non-crystalline InGaZnO4, Ga atom (bonded to 4 O; to 5 O without the defect; 2.19 Å from the defect) at an O vacancy (charge +2; the missing O was bonded to 2 In, 1 Ga and 1 Zn; nearest metals Ga at 2.2 Å, Zn at 2.4 Å, In at 2.4 Å, In at 3.0 Å and Zn at 3.4 Å) by r²SCAN (remark: such values missed their lab check; a learned potential made the glass) -> ⁷¹Ga NMR quadrupolar coupling parameter C_Q 26.0 MHz, asymmetry parameter of the nuclear quadrupole interaction 0.28
Al(Me-amd)(CH3)2 adsorbed on Ru(10-11), Me-amd: N,N'-dimethylacetamidinate by detailed balance with unit sticking on r²SCAN+rVV10//rev-vdW-DF2 (remark: the same calculation in rev-vdW-DF2 missed its lab check on binding energies; some starts fell apart, so it may be short-lived) -> log10 k_des(200 °C) in s⁻¹ -16.1, log10 k_des(300 °C) in s⁻¹ -9.3, log10 k_des(400 °C) in s⁻¹ -4.6